HfS2 (P-3m1) with Cl on 1.04% of the S sites (3.1×10²⁰ cm⁻³), bulk layered crystal, periodic array of neutral dopants, at the undoped r2SCAN+rVV10 lattice, no spin-orbit coupling; r2SCAN on r2SCAN+rVV10 geometries (remark: the same calculation in HSE06 missed its lab check); conductivity effective mass along c (pristine host, rigid-band model, same electron density): 2.72 m0; optical effective mass for E ⊥ c (pure host, rigid bands, equal electron count): 0.485 m0
rhombohedral InGaZnO₄ (R3m) with Sb substituting for 11.1% of the Zn (1.4×10²¹ dopants per cm³), periodically doped crystal, Ga and Zn segregated by layer, neutral dopants in a C_s configuration, cell held at the pristine r2SCAN size and shape, no spin-orbit interaction; HSE06 on r2SCAN geometries (remark: this method missed its lab check; another form is close in energy, and other methods may prefer it); conductivity effective mass along c (pristine host, rigid-band model, same electron density): 0.534 m0; optical effective mass for E ⊥ c (pure host, rigid bands, equal electron count): 0.424 m0